First-principles data

Crystal, Symmetry, Functional, Result
NaTiO(AsO4), #14, DFT-r2SCAN, elastic constant (C44) 41.6 GPa; elastic constant (C55) 67.4 GPa; elastic constant (C66) 50.2 GPa; elastic constant (C15) 21.7 GPa; elastic constant (C25) 12.2 GPa; elastic constant (C35) 5.2 GPa
NiRhZnIn, #47, DFT-r2SCAN, colour CIELAB (L*) 79; colour CIELAB (a*) -3; colour CIELAB (b*) 10; colour CIELAB (C*) 10
Cr2ZrO7, #58, DFT-HSE06, calculated least direct gap 0.51 eV
TiCoIrGa, #216, DFT-r2SCAN, log moment slope with log volume 1.16; hydrostatic bulk modulus 210 GPa